DFT results

DFT-LDA gives Bi4Se2S in #166 (at a pressure of 1.5 GPa) a cell volume per atom of 27.3 Å3/atom. MS2 gives C15 HfCr2 a cell volume per atom of 14.5 Å3/atom.